Computed values

With GGA-PBEsol, we obtain for P21/c monoclinic ZrO2 with cation-site Nb (12.5%) and anion-site N (6.25%) (stress-free, one quasi-random Zr28Nb4O60N4 cell) a mean static permittivity (at fixed strain) of 22.8, a lowest principal static permittivity (at fixed strain) of 18.0, a middle principal static permittivity (at fixed strain) of 24.7 and a highest principal static permittivity (at fixed strain) of 25.9. With HSE06 on r2SCAN+rVV10 geometries, we obtain for Pbcn-phase HfO2 with Ce substituting 9.38% of the cations (stress-free, one quasi-random Hf29Ce3O64 cell) (remark: not checked against measurements) a highest filled level relative to the polar Pca21 phase's (aligned at the anions) of -0.34 eV and a lowest empty level relative to the polar Pca21 phase's (aligned at the anions) of -0.23 eV. Calculations on an O atom (neighbours Ga at 1.82 Å (which has 4 O), Ga at 1.84 Å (4 O), Zn at 2.05 Å (6 O); 2.88 Å from the defect) at an O vacancy (charge 0; the missing O was bonded to 2 Ga and 1 Zn; nearest metals Ga at 1.1 Å, Zn at 2.1 Å, Ga at 2.8 Å, Ga at 3.0 Å and Ga at 3.2 Å) in InGaZnO4 in the amorphous state (1 eV broadening, energy scale calibrated to ZnO's measured peak) with r2SCAN with a full core hole (remark: such values missed their lab check; a learned potential made the glass) yield an onset of the O K-edge absorption (where the cross-section reaches 0.25 Mb) of 532.28 eV, a centroid of the O K-edge absorption (over 528 to 548 eV) of 538.73 eV, a peak energy of the O K-edge absorption (1st of 4 peaks) of 533.8 eV, a peak energy of the O K-edge absorption (2nd of 4 peaks) of 535.7 eV, a peak energy of the O K-edge absorption (3rd of 4 peaks) of 537.0 eV and a peak energy of the O K-edge absorption (4th of 4 peaks) of 540.5 eV. Calculations on a Zn_{In} center in bixbyite In2O3 (charge +1, spin 1, on the In site with 6 O at a mean 2.19 Å, about C2 symmetry, nucleus: In with 6 O at 2.12 to 2.27 Å, 2.27 Å from the atom with the most spin, mean of 2 alike) with DD-PBE0 on HSE06 geometries (remark: a lower, rearranged state exists; the isotropic part lacks core polarization) yield an isotropic ¹¹⁵In hyperfine coupling a of -26.1 MHz and an axial ¹¹⁵In hyperfine coupling b (A∥ = a + 2b) of -1.04 MHz. With r2SCAN on PBEsol geometries, we obtain for titanium atoms randomly occupying aluminum lattice sites in tetragonal TiAl (P4/mmm, No. 123) (2.9 per 100 lattice sites, or 6% of the Al sites) a density of states at the Fermi level of 0.84 states/(eV atom). With LDA on r2SCAN+rVV10 geometries, we obtain for Al dopant on the Zr site at the 180° (010) domain wall in orthorhombic Pca2_1 ZrO2 (with the tetragonal pattern reversed and the polar layers in register, which is locally Pbca, charge -1, defect at (0, 0, 0) of the non-polar parent's cell, one defect per 54 Å² of wall, wall moving with oxygen crossing the cation plane) (remark: not checked against measurements; uncorrected for its images' field, which can attract the wall) a barrier for the wall to step through the defect (easier direction) of 0.523 eV, a barrier for the wall to step through the defect (harder direction) of 0.709 eV, a highest overall climb for the wall to pass the defect (easier direction) of 0.864 eV and a highest overall climb for the wall to pass the defect (harder direction) of 0.869 eV. Calculations on gaseous LaCl3(SMe2) with PBE0-D3(BJ) yield a shortest La-Cl distance (centre to ligand) of 2.601 Å, a longest La-Cl distance (centre to ligand) of 2.612 Å, a La-S distance (centre to ligand) of 2.961 Å, an intrinsic atomic orbital charge on the central La of 1.06 e and a Bader charge on the central La of 2.06 e. With r²SCAN, we obtain for a Zn atom (bonded to 3 O; to 4 O without the defect; 2.04 Å from the defect) at an O vacancy (charge 0; the missing O was bonded to 1 In and 3 Zn; nearest metals In at 1.9 Å, Zn at 2.0 Å, Zn at 2.5 Å, Zn at 2.6 Å and Zn at 3.3 Å) in amorphous In-Zn-O with In:Zn = 1:2 (remark: not checked against measurements; a learned potential made the glass; the structure isn't a minimum in HSE06; includes a lasting rearrangement of the glass; with the core hole its sign may differ) an initial-state Zn 1s binding-energy shift (relative to its element's mean in the defect-free film) of 0.48 eV and an initial-state Zn 1s binding-energy shift (relative to the same atom without the defect) of 0.82 eV.